DFT results

Within HSE06, AlInMgS4 (P222, no. 16) (remark: doubtful: it includes the strain energy of another functional's geometry) is found to have an energy relative to the composition-weighted average of MgIn2S4 and MgAl2S4 in their P-42m forms of -4.282 meV/atom.